tetragonal MoVN<sub>2</sub> (P4/mmm, no. 123), lattice parameters set to ZrVN<sub>2</sub> values by DFT (PBEsol) => D(E) averaged from about 0.2 eV below to about 0.2 eV above E<sub>F</sub> 0.931 states/eV per atom, average electron speed at the Fermi level 3.295 10⁵ m/s
rhombohedral ordered NiGe<sub>0.25</sub>Si<sub>0.75</sub> (R3, no. 146) by DFT (PBEsol) => D(E) averaged from about 0.2 eV below to about 0.2 eV above E<sub>F</sub> 0.352 states/eV per atom
PdTa<sub>2</sub>S<sub>4</sub>Se<sub>2</sub>, freestanding sheet, ε<sub>biax</sub> = +0.5% in plane by DFT (PBEsol) => D(E) averaged from about 0.2 eV below to about 0.2 eV above E<sub>F</sub> 0.136 states/eV per atom
cubic RuRhAgAl (F-43m, no. 216) by DFT (PBEsol) => D(E) averaged from about 0.2 eV below to about 0.2 eV above E<sub>F</sub> 1.169 states/eV per atom, average electron speed at the Fermi level 2.883 10⁵ m/s